Crystal	Functional	Remark	Result
gas-phase conversion of IrF<sub>6</sub> to Ir(HCOO)F<sub>5</sub> via protonolysis by HCOOH with release of HF	r2SCAN-D4//ωB97X-D3(BJ)	the same calculation in ωB97M-V missed its lab check on transition metals' reaction enthalpies; strong spin-orbit coupling is left out	heat of reaction ΔH at 298 K 44.8 kJ mol⁻¹
reaction P2* → 2 P* on Si-terminated MnP-type RhSi(011) (axes b < a < c)	optB88-vdW//rev-vdW-DF2	not checked against measurements	energy of reaction with all species adsorbed separately -0.05 eV